DFT results

Ga2AlPSb2 in #156
functional: r2SCAN
density: 4.711 g/cm³
average distance from each atom to its closest neighbor: 2.508 Å
unit cell dimension a: 4.178 Å
lattice constant c: 10.28 Å
average distance from the Sb site to its 4 nearest neighbors: 2.613 Å

BaWF6 in #166
functional: r2SCAN
remark: doubtful: a missing or small moment may come from starting with too little spin, or none
density: 6.075 g/cm³
unit cell dimension a: 7.731 Å
lattice constant c: 6.894 Å